{"compound": "missing O atom near the interface of an Al2O3 film on In0.5Ga0.5As(110)", "system": "a-Al2O3 region, distance d = 0.3 Å from interface 1, Al2O3 on the top In0.5Ga0.5As(110) face", "method": "DFT-HSE06", "remark": "one site in one model; one charge is only metastable; includes a wider rearrangement of the stack; the carrier is trapped on other atoms nearby; this method missed its lab check", "+1/0 CTL relative to the In0.5Ga0.5As VBM [eV]": -0.07}